Simulation summary

Formula & Case & Method & Remark & Result \\
\hline
clean Cu(111) surface after uptake of 4.6 S atoms/nm² & reaction S(g) → S(surface), 0.66 nm² surface cell & RPBE//r²SCAN+rVV10 & r2SCAN+rVV10 missed its lab check & mean energy of reaction for building up this coverage from zero -3.82 eV \\
Cl-substituted rutile SnO$_{2}$(110) (initially bare, 0.8 O/nm² replaced, 2 Cl per O) & reaction O(surface) + 2 HCl(g) → 2 Cl(surface) + H2O(g), 1.29 nm² surface cell & RPA@PBEsol//r²SCAN+rVV10 & not checked against measurements; sensitive to the slab's thickness & mean energy of reaction for building up this coverage from zero -2.08 eV \\
Ir(111), with a quarter layer of O in fcc hollows (2×2), after adsorbing 15.7 Cl per nm² & reaction HCl(g) → Cl(surface) + 1/2 H2(g), 1.02 nm² cell & rev-vdW-DF2//r²SCAN+rVV10 & r2SCAN+rVV10 missed its lab check; a rebuilt layer, which a real surface needn't reach & mean energy of reaction for building up this coverage from zero 0.05 eV \\
GaN(0001), with OH on three in four of the top Ga atoms and H2O on the rest, after replacing 2.9 OH per nm² by F & reaction OH(surface) + HF(g) → F(surface) + H2O(g), 1.05 nm² cell & rev-vdW-DF2//r²SCAN+rVV10 & not checked against measurements; the polar slab has an unscreened field; the starting surface has a lower form & mean energy of reaction for building up this coverage from zero -0.29 eV; coverage-averaged reaction energy, 1.0 nm⁻² → this coverage -0.27 eV \\
rearranged form of bare β-Si3N4(0001), after replacing 4.0 N per nm² by 3 F each & reaction N(surface) + 3/2 F2(g) → 3 F(surface) + 1/2 N2(g), 1.50 nm² cell & RPBE//r²SCAN+rVV10 & not checked against measurements; a rebuilt layer, which a real surface needn't reach; its edge-sharing tetrahedra may be unusually reactive & mean energy of reaction for building up this coverage from zero -12.69 eV \\
Br-substituted rutile TiO$_{2}$(110) (initially bare, 5.2 O/nm² replaced, 2 Br per O) & reaction O(surface) + 2 HBr(g) → 2 Br(surface) + H2O(g), 1.15 nm² surface cell & (RPA+rSE)@PBEsol//r²SCAN+rVV10 & not checked against measurements; a rebuilt layer, which a real surface needn't reach; rSE may overbind here; sensitive to the slab's thickness & mean energy of reaction for building up this coverage from zero -0.55 eV \\
rearranged form of α-cristobalite SiO2(101) with NH2, after replacing 4.9 NH2 per nm² by Cl & reaction NH2(surface) + 1/2 Cl2(g) → Cl(surface) + 1/2 N2(g) + H2(g), 1.63 nm² cell & r²SCAN+rVV10 & not checked against measurements; the surface is metastable, as it has a lower form & mean energy of reaction for building up this coverage from zero -0.24 eV \\
amorphous InGaZnO$_{4}$ slab with 5.2 H adatoms per nm² on its originally bare surface & reaction H(g) → H(surface), 1.16 nm² surface cell & HSE06//r²SCAN+rVV10 & not checked against measurements; a rebuilt layer, which a real surface needn't reach; one patch of a glass that a learned potential made & mean energy of reaction for building up this coverage from zero -2.85 eV \\